MACE-MPA-0 (machine-learned potential) run on D019 MoIr₃, Ti atom occupying a Mo lattice site (Ti(Mo)), substitution level 1/6 finished: ΔE_sub = -1.24 eV
PBEsol run on MoCoGe (No. 62) finished: enthalpy of formation = -0.22 eV atom⁻¹
PBEsol run on SrLaAg₁₀ (No. 47), neutral La interstitial (Laᵢ), calculated in a cell of 24 atoms finished: near-Fermi-level density of states (DOS, window half-width ≈ 0.4 eV) = 0.554 states/eV per atom
HSE06 run on Y4PdCu2Zn, (11-20) film, about 7 Å thick ({110} on the underlying cubic axes) finished: calculated VBM–CBM gap = 0.00 eV
HSE06 run on TaNbInC(112̄0) surface (No. 187), 4.7 Å thick layer finished: workfunction = 3.77 eV
HSE06 run on PtPd₃Au₂ (No. 123) finished: calculated VBM–CBM gap = 0.00 eV
PBEsol run on Ca₄GeP (No. 123), Sc atom occupying a Ca lattice site (Sc(Ca)), substitution level 1/16 finished: ΔE_sub = 0.54 eV
HSE06 run on YFO orthoferrite(001) surface, 10.3 Å thick layer (remark: doubtful: the run may have ended in a false, metastable or unconverged electronic or spin state) finished: magnetization M = 0.60 μB per atom
r2SCAN+D3(BJ) run on W2Mo3S6Se4 (Cm), neutral W vacancy (next to 3 S and 3 Se), 30-atom cell (remark: doubtful: the moment doesn't fit the electron count, so bands are partly filled on this k-mesh) finished: net spin magnetic moment per cell = 0.667 μ_B, maximum local spin moment = 0.192 μ_B
SevenNet-0 (machine-learned potential) run on CaLa2RhS5O (P1) finished: cell volume per atom = 21.4 A^3/atom
HSE06 run on ordered Ga₀.₇₅Al₀.₂₅N (No. 42), neutral vacancy on the N sublattice (V(N)) (site 1 of 4), 32-site supercell, all Δμ = 0 relative to the elemental phases finished: defect formation energy = 4.51 eV
WC run on SnGe₅S₆, nanosheet (remark: doubtful: it includes the strain energy of another functional's geometry) finished: E_mix (reference: GeS and SnS sheets of the same type) = 4.738 meV per atom
TM run on AuCu₂GaTe₄ (No. 121) finished: near-Fermi-level density of states (DOS, window half-width ≈ 0.4 eV) = 0.538 states/eV per atom
r2SCAN+D3(BJ)-ATM run on Rh₆Al₆Si₂Ge (No. 148) finished: near-Fermi-level density of states (DOS, window half-width ≈ 0.4 eV) = 0.374 states/eV per atom
r2SCAN+rVV10 run on PtAuBi2 (R-3m), (11-20) surface, 8.0 Å film (remark: doubtful: it includes the strain energy of another functional's geometry) finished: surface formation energy = 0.90 J m-2
SOGGA run on TiCo(010) surface (No. 62), 12.2 Å thick layer (remark: doubtful: it includes the strain energy of another functional's geometry) finished: surface formation energy = 2.68 J m-2
PET-OMat-S (machine-learned potential) run on MgCoO3 (R-3), (0001) surface, 9.0 Å film finished: surface formation energy = 0.74 J m-2
HSE12s+SOC run on NaHf₂N₃ (No. 164), K atom occupying a Na lattice site (K(Na)), substitution level 1/4 finished: calculated maximum gap around the Fermi energy = 2.960 eV, calculated E_gap (HOMO-LUMO) = 2.960 eV
PBEsol run on Mn₂RuC₆N₆ (No. 162), neutral vacancy on the Mn sublattice (V(Mn)), calculated in a cell of 30 atoms finished: calculated E_gap (HOMO-LUMO) = 0.332 eV
r2SCAN+D3(BJ) run on ScPtZn (No. 157), neutral C at an interstitial site (Cᵢ), calculated in a cell of 27 atoms finished: near-Fermi-level density of states (DOS, window half-width ≈ 0.4 eV) = 0.554 states/eV per atom
r2SCAN run on Cu₄In (No. 15), Sn atom occupying an In lattice site (Sn(In)), substitution level 1/6 finished: cell parameter a = 6.659 Å, lattice parameter b = 12.53 Å, c lattice constant = 4.067 Å, doped-site bond distance d_avg, averaged over the 13 nearest neighbours = 2.749 Å, relative change in volume per atom = 0.136 %
r2SCAN run on Sr₂Pd₄ZnSi₃ (No. 115), Bi atom occupying a Si lattice site (Bi(Si)) (4-fold site), substitution level 1/12 finished: near-Fermi-level density of states (DOS, window half-width ≈ 0.4 eV) = 0.463 states/eV per atom
PET-MAD-S 1.6 (machine-learned potential) run on Ti₂GaC (No. 160) finished: bulk modulus B = 136 GPa
r2SCAN+SOC run on Pt₃Al₂(0001) surface (No. 194), 13.0 Å thick layer (remark: doubtful: it includes the strain energy of another functional's geometry) finished: surface formation energy = 1.16 J m-2